{"compound": "elementary step CNH* + * → NH* + C* on Ru(10-11)", "method": "optB88-vdW//rev-vdW-DF2", "remark": "not checked against measurements", "reaction energy (each species adsorbed separately) [eV]": -1.12}